formula & space group & case & method & remark & result & expt. \\
\hline
Al2AsBi & R3m & (11-20) surface, 4.3 Å film & PBEsol & - & surface formation energy 0.48 J m⁻² & - \\
double perovskite TaLa2LiO6 (010) surface & - & slab thickness = 8.6 Å & vdW-DF-cx & - & electron affinity χ 1.88 eV & - \\
Ta3Nb2 & C2/m & Pb substituting for Ta (site 2 of 2), 1 in 15 & LDA & - & substitution energy 0.41 eV & - \\
InGa2AlSb4 & R3m & neutral Al interstitial, 32-atom cell & PBEsol & - & maximum atomic displacement in the host lattice 2.687 Å & - \\
cubic KF (001) surface & Fm-3m, No. 225 & slab thickness = 21.2 Å & HSE06@PBE & - & calculated energy band gap 7.18 eV & bulk KF (rocksalt, Fm-3m): band gap = 10.7 eV \\
B1 MgO (001) surface & - & slab thickness = 6.3 Å & PW91 & - & calculated minimum direct band gap 3.489 eV & bulk MgO (magnesia, Fm-3m): band gap = 7.8 eV \\
1T-HfS2 & - & - & GLLB-SC & - & direction-averaged hole mass mh (harmonic mean) 0.703 m₀ & - \\
hexagonal AgLiF2 (11-20) surface & P63/mmc, No. 194 & slab thickness = 7.3 Å & HSE06@PBE & - & VBM depth below vacuum 7.73 eV & - \\
Sc3InN4 & Pmmm & O substituting for N (site 3 of 5), 1 in 16 & LDA & - & calculated largest Eg near the Fermi energy 0.460 eV; calculated occupied-unoccupied gap 0.000 eV & - \\
cubic HgCsCl3 & Pm-3m, No. 221 & - & PBEsol & doubtful & longitudinal wave velocity of the polycrystalline aggregate 3.175 km s⁻¹; polycrystalline transverse sound velocity 1.537 km s⁻¹; θD^el 166.6 K & - \\
rhombohedral MoTiC2 & R-3m, No. 166 & neutral molybdenum-on-titanium antisite, 28 atoms per supercell & PBE & - & mean radial displacement of the defect's first coordination shell (positive outward) 0.012 Å; maximum atomic displacement in the host lattice 0.041 Å & - \\
rhombohedral SnPbTe3 (11-20) surface & R3m, No. 160 & slab thickness = 8.7 Å & optB88-vdW & - & electron affinity χ 4.44 eV & - \\
HfNbCN & R3m & - & r2SCAN & - & mean density of states in a window of roughly ±0.4 eV centred on EF 0.293 states/eV per atom & - \\
monoclinic ZnGeN2 (010) surface & P21/c, No. 14 & slab thickness = 12.7 Å & MACE-MPA-0 (machine-learned potential) & - & surface formation energy 1.28 J m⁻² & - \\
hexagonal AlGaIn2O6 & P-6m2, No. 187 & lead dopant on an indium site, sublattice concentration 1/6 & r2SCAN & - & calculated largest Eg near the Fermi energy 1.158 eV; calculated occupied-unoccupied gap 0.000 eV & - \\
Sc2InGaO6 & R3 & neutral Sc vacancy (site 2 of 2), 40-atom cell & PBE & - & total spin magnetic moment of the cell 3 μB; largest single-site spin moment (m_max) 0.540 μB & - \\
Ti2Si3C5 & R3m & neutral Si vacancy (site 3 of 3), 40-atom cell, from the pure elements & PBEsol & doubtful: the cell, or its vacuum, may be too small for this result & formation enthalpy 5.53 eV & - \\
monoclinic Sc3Y2N5 & C2/m, No. 12 & neutral scandium vacancy (site 1 of 2), 30 atoms per supercell & LDA & - & calculated largest Eg near the Fermi energy 0.387 eV; calculated occupied-unoccupied gap 0.000 eV & - \\
Heusler MnRh2Sn & Fm-3m & (110) surface, 6.6 Å film & PBEsol & - & surface formation energy 1.64 J m⁻² & - \\
MoSeTe & R3m & sheet, 3 layers & LDA & doubtful: the gap is so narrow that the bands may be crossed or inverted & calculated energy band gap 0.11 eV & - \\
rhombohedral Al3Ga2P3As2 (11-20) surface & R3m, No. 160 & slab thickness = 5.9 Å & PBE & - & average nearest-neighbor distance ⟨dNN⟩ 2.391 Å; film thickness t from the outermost nuclear positions 4.583 Å; minimum nearest-neighbour distance 2.333 Å & - \\
rhombohedral AgCl & R-3m, No. 166 & sulfur dopant on a chlorine site, +2.4% (111) epitaxial strain, dopant fraction 1/16 & PBEsol & - & a-axis lattice constant 3.942 Å; length of lattice vector c 9.073 Å; average of the 6 shortest interatomic distances from the doping site 2.504 Å; atomic volume change ΔΩ/Ω0 0.262 % & - \\
wurtzite MgSe & P63mc & (11-20) surface, 8.4 Å film & revTPSS & - & VBM depth below vacuum 6.37 eV & - \\
wurtzite SiGe & P63mc & (10-10) surface, 10.2 Å film, hydrogen-capped & HSE06@PBE & doubtful: the k-mesh, or the interpolation on it, may be too coarse & electron affinity χ 3.26 eV & - \\
3R-TaS2 & R3m & sheet, 1 layer & rSCAN & - & mean density of states in a window of roughly ±0.2 eV centred on EF 0.724 states/eV per atom & - \\
tetragonal CuNiCo2 (100) surface & I4/mmm, No. 139 & slab thickness = 6.9 Å & PBE & - & E_vac − EF 4.65 eV & - \\
RbKSn2O3 & R-3m & neutral K-on-Rb antisite, under +1% of biaxial strain in the (0001) plane (on the ordered crystal's own axes), 28-atom cell, from the pure elements & LAK & doubtful: it includes the strain energy of another functional's geometry & formation enthalpy -0.07 eV & - \\
monoclinic K3CsSe2S4 & Cm, No. 8 & - & PBEsol & - & V/N 28.2 A^3/atom & - \\
rhombohedral In5PSb4 & R3m, No. 160 & silicon dopant on an antimony site (site 4 of 4), sublattice concentration 1/12 & PBEsol+D3(BJ) & doubtful & mean density of states in a window of roughly ±0.4 eV centred on EF 0.140 states/eV per atom & - \\
monoclinic Ge2Sb2Te5 (010) surface & Cm, No. 8 & slab thickness = 6.0 Å & PBEsol & - & surface formation energy 0.16 J m⁻² & - \\
TaWS4 & P-6m2 & Sb substituting for W, 1 in 4 & rev-vdW-DF2 & doubtful & mean density of states in a window of roughly ±0.4 eV centred on EF 0.450 states/eV per atom & - \\
scheelite-type PbWO4 & I41/a & P substituting for O, 1 in 16 & PBEsol & - & substitution energy 5.63 eV & - \\